First-principles data

r²SCAN predicts that tetragonal Fe₂Pd₉Zn in P4/mmm has a Fermi-level density of states of 0.70 per eV per atom.

r²SCAN predicts that BaCa2Cu2Ge2 in R-3m has an ε2^inter(3 eV) of 11 and an ε2^inter(5 eV) of 5.8.

r²SCAN shifted to the HSE06 gap predicts that trigonal CaGeSeO₆ in P3̄1c has a no(589 nm) of 1.86 and a real part of the refractive index for E ∥ c at 589 nm of 1.81.

r²SCAN gives hexagonal Dy₂RhSi₃ in P6₃/mmc (remark: metallic, and in good metals electrons carry most of the heat) a B/G ratio of 1.48, a speed of longitudinal sound waves of 5.39 km/s, a transverse wave speed cT of 3.22 km/s, a mean sound speed of 3.56 km/s, a Debye characteristic temperature of 398 K and a minimal lattice thermal conductivity (k_min) of 0.93 W m⁻¹ K⁻¹.

r²SCAN predicts that tetragonal Hf₂Ni₂GaBi in I4̄2d has a formation energy relative to the convex hull of 0.0 meV per atom, an E_coh of 5.06 eV per atom, a density of 11.4 g/cm3 and a formation energy per atom including spin-orbit coupling of -0.518 eV per atom.

r²SCAN+rVV10 gives Ag2SnSeS2 in Cmc21 a bulk modulus K of 53 GPa.

r²SCAN+rVV10 shifted to the HSE06 gap predicts that orthorhombic Er₄O₃Br₄ in Pmm2 has a static refractive index n(0) of 2.23, an optical permittivity ε_opt of 4.99, a refractive index n (λ = 589 nm) of 2.57, a birefringence in the long-wavelength limit of 0.156, a 589 nm birefringence of 0.279 and a direct optical absorption onset E_onset at 1 μm⁻¹ of 2.18 eV.

r²SCAN gives hexagonal ScZnGa in P6₃/mmc a Zn quadrupolar coupling constant CQ (absolute value) of 16.4 MHz, a max. NQR freq. (Zn) of 4.91 MHz, a main component Vzz of the EFG tensor at Ga of 5.93 ×10²¹ V/m², an asymmetry parameter η of the Ga EFG tensor of 0.00, a Ga quadrupolar coupling constant CQ (absolute value) of 24.5 MHz and a max. NQR freq. (Ga) of 12.3 MHz.